Computed values

We ran PBEsol ΔSCF on HSE06 geometries on an Al atom (bonded to 5 O at 1.73 to 1.91 Å; 4.3 Å into the amorphous Al2O3 from the interface) in a stack of amorphous Al2O3 on amorphous SiO2 (remark: atoms' shifts narrowly missed their lab check; one small model of the interface; the frozen core made Al's shifts 12% off in test molecules) and found that its core-level shift (CLS) of Al 2p from its mean binding energy at interior sites of the amorphous Al2O3 is -0.30 eV, its initial-state shift ΔE_B of the Al 2p level relative to its mean in the interior of the amorphous Al2O3 is -0.29 eV and its screening contribution to the Al 2p binding energy shift relative to the average in the amorphous Al2O3 interior is -0.01 eV.

When substitutional Ge on the Al site adjacent to substitutional C on the O site in alpha-Al2O3 (charge -1, atom: Al with 1 C at 1.86 Å and 5 O at 1.88 to 2.06 Å, 1.9 Å from the defect) is calculated with HSE06 ΔSCF on r²SCAN geometries (remark: such values missed their lab check, which had only other elements), the Al 2p core-level binding energy shift from the defect-free crystal is -1.67 eV.

When an Al atom (bonded to 4 O at 1.73 to 1.80 Å; 4.6 Å into the amorphous Al2O3 from the interface at the Ga face (0001) of Al0.25Ga0.75N) in a stack of Al2O3 on (0001) Al0.25Ga0.75N is calculated with r²SCAN ΔSCF on HSE06 geometries (remark: atoms' shifts narrowly missed their lab check; one small model of the interface; the glass has partly ordered; the frozen core made Al's shifts 12% off in test molecules; includes this model's interface dipole), the Al 2p chemical shift from the average binding energy in the bulk-like region of the Al0.25Ga0.75N is 1.24 eV.

When an Al atom (bonded to 4 O at 1.74 to 1.78 Å; 4.9 Å into the amorphous Al2O3 from the electrode's outer plane) in a stack of amorphous Al2O3 sandwiched between TiN(001) electrodes is calculated with LAK ΔSCF on r²SCAN geometries (remark: atoms' shifts narrowly missed their lab check; one small model of the interface; the stack has a lower, rebuilt form; the shift's zero is unsure by a few tenths of an eV; the frozen core made Al's shifts 12% off in test molecules), the ΔBE(Al 2p) vs. the mean in amorphous Al2O3 at 3–5.5 Å from the metal is -0.44 eV.

We ran HSE06 ΔSCF on an Al atom (bonded to 3 N at 1.88 to 1.89 Å; 1.9 Å from the defect's centre; 1.0 Å into the Al0.25Ga0.75N from the interface at the N face (000-1) of GaN) at an N vacancy (charge 0; spin moment 1 μB; 0.9 Å into the GaN from the interface at the N face (000-1) of GaN) in a stack of epitaxial Al0.25Ga0.75N on GaN(0001) with no misfit strain relaxation (remark: atoms' shifts narrowly missed their lab check; one small model of the interface; the alloy is an ordered stand-in; the mean of any spin-split line; includes a move of the unpaired electrons, which photoemission may not show; the frozen core made Al's shifts 12% off in test molecules) and found that its Al 2p binding energy shift referenced to the average in the interior of defect-free Al0.25Ga0.75N is 0.02 eV.

We ran PBEsol ΔSCF on r²SCAN geometries on N on the Al site in AlN (charge 0, atom: Al with 4 N at 1.80 to 1.91 Å, 4.0 Å from the defect) (remark: such values missed their lab check, which had only other elements) and found that its Al 2p core-level binding energy shift from the defect-free crystal is -0.65 eV.

We ran HSE06 ΔSCF on an Al atom (bonded to 2 N at 1.79 to 1.85 Å and 3 O at 1.82 to 1.99 Å; 1.3 Å into the amorphous Al2O3 from the interface) in a stack of Al2O3 on Si3N4 (both amorphous) (remark: atoms' shifts narrowly missed their lab check; one small model of the interface; the frozen core made Al's shifts 12% off in test molecules) and found that its core-level shift (CLS) of Al 2p from its mean binding energy at interior sites of the amorphous Al2O3 is -0.88 eV.

When an Al atom (bonded to 2 O at 1.80 to 1.85 Å, 3 W at 2.61 to 3.24 Å and 1 Al at 2.81 Å; 2.1 Å into the amorphous Al2O3 from the electrode's outer plane) in a stack of amorphous Al2O3 between W(110) electrodes is calculated with PBEsol ΔSCF on r²SCAN geometries (remark: atoms' shifts narrowly missed their lab check; one small model of the interface; the stack has a lower, rebuilt form; the shift's zero is unsure by a few tenths of an eV; the frozen core made Al's shifts 12% off in test molecules), the ΔBE(Al 2p) vs. the mean in amorphous Al2O3 at 3–5.5 Å from the metal is -2.03 eV, the initial-state Al 2p CLS relative to the average line 3 to 5.5 Å into the amorphous Al2O3 from the metal is -0.86 eV and the final-state contribution to the Al 2p core-level shift relative to the mean line in amorphous Al2O3 3 to 5.5 Å from the metal is -1.17 eV.

We ran PBEsol ΔSCF on HSE06 geometries on an Al atom (bonded to 4 O at 1.78 to 1.92 Å; 2.1 Å from the defect's centre; 0.1 Å into the amorphous Al2O3 from the interface) at an O vacancy (charge +2; 0.6 Å into the amorphous ZrO2 from the interface) in a stack of ZrO2 on Al2O3 (both amorphous) (remark: atoms' shifts narrowly missed their lab check; one small model of the interface; includes a wider rearrangement of the stack; the frozen core made Al's shifts 12% off in test molecules) and found that its E_B − ⟨E_B⟩ for Al 2p (average taken inside the amorphous Al2O3 without the defect) is 1.24 eV, its initial-state part of ΔE_B(Al 2p) w.r.t. the mean E_B of interior sites in amorphous Al2O3 with the defect absent is 1.52 eV and its Al 2p final-state shift, referenced to the mean peak position in the interior of the pristine amorphous Al2O3 is -0.28 eV.

We ran PBEsol ΔSCF on HSE06 geometries on an Al atom (bonded to 5 O at 1.77 to 1.96 Å; 5.3 Å into the amorphous Al2O3 from the interface) in a stack of amorphous Al2O3 on amorphous In3GaZn2O8 (remark: atoms' shifts narrowly missed their lab check; one small model of the interface; the frozen core made Al's shifts 12% off in test molecules) and found that its core-level shift (CLS) of Al 2p from its mean binding energy at interior sites of the amorphous Al2O3 is -0.35 eV, its initial-state shift ΔE_B of the Al 2p level relative to its mean in the interior of the amorphous Al2O3 is -0.35 eV and its screening contribution to the Al 2p binding energy shift relative to the average in the amorphous Al2O3 interior is 0.00 eV.

When substitutional N on the O site in rhombohedral LaAlO3 (R-3c, no. 167) (charge -1, atom: Al with 1 N at 1.90 Å and 5 O at 1.92 to 1.93 Å, 1.9 Å from the defect) is calculated with HSE06 ΔSCF on r²SCAN geometries (remark: such values missed their lab check, which had only other elements), the Al 2p core-level binding energy shift from the defect-free crystal is -0.57 eV.

We ran PBEsol ΔSCF on HSE06 geometries on an Al atom (bonded to 4 O at 1.77 to 1.89 Å; 1.3 Å from the defect's centre; 2.1 Å into the amorphous Al2O3 from the interface) at an O vacancy with added 2 H (charge +2; 1.4 Å into the amorphous Al2O3 from the interface) in a stack of amorphous Al2O3 on amorphous InGaZn4O7 (remark: atoms' shifts narrowly missed their lab check; one small model of the interface; includes a wider rearrangement of the stack; the frozen core made Al's shifts 12% off in test molecules) and found that its Al 2p chemical shift relative to the same atom in the absence of the defect is 1.02 eV, its Al 2p core-level shift in the initial-state approximation, with respect to the same atom in the absence of the defect is 1.03 eV and its contribution of final-state screening to the aluminum 2p XPS shift compared with the same atom without the defect is -0.01 eV.

When an Al atom (bonded to 5 O at 1.77 to 1.98 Å; 3.7 Å into the amorphous Al2O3 from the electrode's outer plane) in a stack of amorphous Al2O3 MIM capacitor with Ru(0001) electrodes is calculated with LAK ΔSCF on r²SCAN geometries (remark: atoms' shifts narrowly missed their lab check; one small model of the interface; the stack has a lower, rebuilt form; the shift's zero is unsure by a few tenths of an eV; the frozen core made Al's shifts 12% off in test molecules), the ΔBE(Al 2p) vs. the mean in amorphous Al2O3 at 3–5.5 Å from the metal is -0.10 eV.

When an Al atom (bonded to 4 O at 1.75 to 1.79 Å; 5.0 Å into the amorphous Al2O3 from the electrode's outer plane) in a stack of amorphous Al2O3 sandwiched between TaN(001) electrodes with 4.8 additional O atoms/nm² is calculated with PBEsol ΔSCF on r²SCAN geometries (remark: atoms' shifts narrowly missed their lab check; one small model of the interface; the stack has a lower, rebuilt form; the shift's zero is unsure by a few tenths of an eV; the frozen core made Al's shifts 12% off in test molecules), the ΔBE(Al 2p) vs. the mean in amorphous Al2O3 at 3–5.5 Å from the metal is 0.13 eV, the initial-state Al 2p CLS relative to the average line 3 to 5.5 Å into the amorphous Al2O3 from the metal is -0.05 eV and the final-state contribution to the Al 2p core-level shift relative to the mean line in amorphous Al2O3 3 to 5.5 Å from the metal is 0.18 eV.

We ran HSE06 ΔSCF on r²SCAN geometries on interstitial H adjacent to substitutional Al on the Zr site in monoclinic ZrO2 (P21/c, no. 14) (charge 0, atom: Al with 6 O at 1.87 to 2.13 Å, part of the defect) (remark: such values missed their lab check, which had only other elements) and found that its Al 2p core-level binding energy shift relative to substitutional Al on the Zr site in charge state -1 is 0.16 eV.

We ran HSE06 ΔSCF on an Al atom (bonded to 4 O at 1.76 to 1.81 Å; 3.1 Å from the defect's centre; 1.2 Å into the amorphous Al2O3 from the interface) at an O vacancy (charge 0; 2.0 Å into the amorphous Al2O3 from the interface) in a stack of amorphous Al2O3 on amorphous InGaZnO4 (remark: atoms' shifts narrowly missed their lab check; one small model of the interface; includes a wider rearrangement of the stack; the frozen core made Al's shifts 12% off in test molecules; not converged with the cell's size) and found that its E_B − ⟨E_B⟩ for Al 2p (average taken inside the amorphous Al2O3 without the defect) is 0.45 eV.

We ran HSE06 ΔSCF on r²SCAN geometries on interstitial H adjacent to substitutional Al on the Hf site in monoclinic HfO2 (P21/c, no. 14) (charge -2, atom: Al with 6 O at 1.84 to 2.23 Å, part of the defect) (remark: such values missed their lab check, which had only other elements) and found that its Al 2p core-level binding energy shift relative to substitutional Al on the Hf site in charge state -1 is -0.41 eV.

When an Al atom (bonded to 4 O at 1.74 to 1.79 Å; 2.9 Å into the amorphous Al2O3 from the electrode's outer plane) in a stack of amorphous Al2O3 MIM capacitor with Pt(111) electrodes is calculated with LAK ΔSCF on r²SCAN geometries (remark: atoms' shifts narrowly missed their lab check; one small model of the interface; the shift's zero is unsure by a few tenths of an eV; the frozen core made Al's shifts 12% off in test molecules), the ΔBE(Al 2p) vs. the mean in amorphous Al2O3 at 3–5.5 Å from the metal is -0.39 eV.

When an Al atom (bonded to 4 O at 1.75 to 1.77 Å; 3.8 Å into the amorphous Al2O3 from the interface) in a stack of o-HfO2(100) on a-Al2O3 is calculated with r²SCAN ΔSCF on HSE06 geometries (remark: atoms' shifts narrowly missed their lab check; one small model of the interface; the frozen core made Al's shifts 12% off in test molecules), the core-level shift (CLS) of Al 2p from its mean binding energy at interior sites of the amorphous Al2O3 is 0.33 eV.

We ran r²SCAN ΔSCF on an Al atom (bonded to 1 O at 1.87 Å and 8 Ti at 2.76 to 3.04 Å; in the electrode's outer plane) in a stack of monoclinic HfO2(001) between Ti3AlC(001) electrodes (remark: atoms' shifts narrowly missed their lab check; one small model of the interface; the stack's own moments are left out; the frozen core made Al's shifts 12% off in test molecules) and found that its shift in Al 2p binding energy from its average over the electrode's interior aluminum atoms is 0.47 eV.